DFT results

Crystal  Case  Theory  Remark  ⁸⁹Y Fermi contact coupling a$_{iso}$ [MHz]  Y-89 axial HFCC b (A∥ = a$_{iso}$ + 2b) [MHz]
cubic yttrium sesquioxide  nearest-neighbor $\mathrm{Ge_{Y}}$–$\mathrm{O_{i}}$ pair, charge +2, spin 1/2, on the Y site with 6 O at a mean 2.28 Å, about C1 symmetry, nucleus: Y with 6 O at 2.21 to 2.41 Å, 2.33 Å from the atom with the most spin  PBEsol on HSE06 geometries  the isotropic part lacks core polarization  4.05  0.11